DFT results

According to GGA-PBEsol, intermetallic Zr6WPt [I4/mmm, tetragonal] has a density of states within about 0.2 eV of the Fermi level of 1.091 states/eV per atom, a shear modulus (Hill average) of 46.88 GPa, a Young's modulus (Hill average) of 124.8 GPa, an elastic constant C11 of 185.7 GPa, an elastic constant C12 of 103.1 GPa and an elastic constant C13 of 97.92 GPa. At the HISS level, Pd3AuSn2 [P-3m1] shows a density of states within about 0.2 eV of the Fermi level of 0.229 states/eV per atom.